Computed values

Crystal & Space group & Method & Formation enthalpy [eV/atom] \\
\hline
Tl24CaZn7Cl40 & I-4m2 & HSEsol & -1.19 \\